Calculated properties

trigonal HfSi<sub>3</sub>C<sub>4</sub> (space group P3m1); DFT (LDA); calculated band gap: 1.1 eV
tetragonal Sr<sub>3</sub>Mo<sub>2</sub>O<sub>7</sub> (space group I4/mmm), in the Sr<sub>3</sub>V<sub>2</sub>O<sub>7</sub> lattice; revPBE; calculated band gap: 0.0 eV